{"formula": "KNa2P", "sg": "Fm-3m", "case": "(110) surface, 12.7 Å film", "xc": "HSE12s", "ionization potential (IP) [eV]": 3.2}